Calculated properties

AlCV₂ MAX phase ((11-20) plane strained biaxially by -0.8%) was studied in DFT-r2SCAN, where its strain component in the direction normal to (11-20) equals 0.475 %.

VWZn (space group P3m1, #156) ((11-20) plane strained biaxially by +1%) was studied in DFT-r2SCAN, where its strain component in the direction normal to (11-20) equals -0.793 %.

Hg2Cd6S7Se (space group P3m1) (-1% biaxial strain in the (11-20) plane) was studied in DFT-HSE06, where its strain component in the direction normal to (11-20) equals 1.060 %.

Within DFT-PBEsol, RbTiBr3 (space group P63/mmc) (-1.6% biaxial strain in the (11-20) plane) is found to have a strain component in the direction normal to (11-20) of 1.367 %.

Within DFT-HSE06, 2H-BaNiO3 (space group P63/mmc) (-1% biaxial strain in the (11-20) plane) is found to have a strain component in the direction normal to (11-20) of 0.614 %.

ordered CdSe₀.₅Te₀.₅ (space group P3m1, #156) ((11-20) plane strained biaxially by +3%) was studied in DFT-HSE06, where its strain component in the direction normal to (11-20) equals -2.699 %.

MAX-phase AlNTi₂ ((11-20) plane strained biaxially by +1.5%) was studied in DFT-r2SCAN, where its strain component in the direction normal to (11-20) equals -0.685 %.

C₂CdHf₃ (space group P6₃/mmc, #194) ((11-20) plane strained biaxially by +2.4%) was studied in DFT-r2SCAN, where its strain component in the direction normal to (11-20) equals -1.033 %.

AlAsIn₄P₄ (space group R3m, #160) ((11-20) plane strained biaxially by +1%) was studied in DFT-HSE06, where its strain component in the direction normal to (11-20) equals -0.637 %.

Within DFT-r2SCAN, C₄Mo₂SiZr (space group P3m1, #156) ((11-20) plane strained biaxially by -0.5%) is found to have a strain component in the direction normal to (11-20) of 0.457 %.

Within DFT-HSE06, BeCd₇S₆Se₂ (space group P3m1, #156) ((11-20) plane strained biaxially by +1%) is found to have a strain component in the direction normal to (11-20) of -1.100 %.

Within DFT-r2SCAN, ClNa (space group R3m, #160) ((11-20) plane strained biaxially by +3%) is found to have a strain component in the direction normal to (11-20) of -3.878 %.

CdI2-type Te₂Ti ((11-20) plane strained biaxially by -3%) was studied in r2SCAN+D3(BJ), where its strain component in the direction normal to (11-20) equals 1.400 %.

Within DFT-r2SCAN, GeHf₃Si₂Zr₃ (space group P-62m, #189) ((11-20) plane strained biaxially by +0.5%) is found to have a strain component in the direction normal to (11-20) of -0.380 %.

CNb₂ (space group P-3m1, #164) ((11-20) plane strained biaxially by -1%) was studied in DFT-r2SCAN, where its strain component in the direction normal to (11-20) equals 0.665 %.

wurtzite GaAs (space group P63mc) (-1.5% biaxial strain in the (11-20) plane) was studied in DFT-HSE06, where its strain component in the direction normal to (11-20) equals 0.948 %.

Within DFT-r2SCAN, AsC₂SbSc₄ (space group P-6m2, #187) ((11-20) plane strained biaxially by +1%) is found to have a strain component in the direction normal to (11-20) of -0.943 %.

Ti2NbCo6Ni3 (space group R3m) (+1% biaxial strain in the (11-20) plane) was studied in DFT-r2SCAN, where its strain component in the direction normal to (11-20) equals -0.726 %.

2H-AgAlO₂ ((11-20) plane strained biaxially by -1.2%) was studied in DFT-HSE06, where its strain component in the direction normal to (11-20) equals 0.647 %.

Within DFT-r2SCAN, C₆Si₃Ta₂Ti (space group P3m1, #156) ((11-20) plane strained biaxially by +1%) is found to have a strain component in the direction normal to (11-20) of -0.572 %.

87R-CSi (space group R3m, #160) ((11-20) plane strained biaxially by -1.2%) was studied in DFT-HSE06, where its strain component in the direction normal to (11-20) equals 0.437 %.

Within DFT-r2SCAN, FeGe₂Mg₆ (space group P-62m, #189) ((11-20) plane strained biaxially by -3%) is found to have a strain component in the direction normal to (11-20) of 1.702 %.

Within DFT-r2SCAN, O₆TeW (space group P6/mmm, #191) ((11-20) plane strained biaxially by +2.4%) is found to have a strain component in the direction normal to (11-20) of -0.689 %.

Within DFT-HSE06, 8H-ZnS (space group P63mc) (+2.4% biaxial strain in the (11-20) plane) is found to have a strain component in the direction normal to (11-20) of -1.671 %.